First-principles data

Q: What does r2SCAN give for the (210) surface of FeCoGe2 (P21)?
A: The γ$_{surf}$ is 1.29 J/m².